Calculated properties

fluorinated monoclinic HfO₂(1̄11) surface (18.3 F/nm²), Hf atom (bonded to 4 Cl, and to 2 F of the surface) of intact adsorbed HfCl4, coverage 0.76 per nm²; PBEsol ΔSCF on r2SCAN+rVV10 geometries (remark: its lab check passed, but had no case like this; the surface is metastable, as it has a lower form; partly dissociated, with a bond stretched by over 18%; a bond of the surface opens; less sure for a transition metal in a compound); ΔBE(Hf 4f7/2) vs. the substrate peak: -0.10 eV